Within r2SCAN molecular dynamics, the recoil ejection of SiF3 from the surface of Si0.5Ge0.5(100)-(2×1), with one H on each dimer atom, then modified (H replaced by F: 4.9 per nm²) (surface-normal impulse toward the vacuum on all of SiF3, linked to the slab by 1 Si–Ge bond, its Si located 0.89 Å below the uppermost atom, 1.22 nm² cell at 0 K) (remark: not checked against measurements) is found to have an est. post-escape outward K.E. of SiF3 (recoil energy 4.057 eV) of 0.18 eV and an est. post-escape outward K.E. of SiF3 (recoil energy 4.346 eV) of 0.54 eV.
The recoil ejection of SiF3 from the surface of Si(100)(2×1) with H–Si–Si–H dimers after taking up 3.4 × 10¹⁴ HF/cm² (T = 0 K, supercell area 1.18 nm², outward normal recoil of the whole SiF3 species, with its Si atom 1.08 Å deeper than the topmost atom and 1 Si–Si bond to the surface) was studied in r2SCAN molecular dynamics (remark: not checked against measurements), where its est. post-escape outward K.E. of SiF3 (recoil energy 4.776 eV) equals 0.02 eV.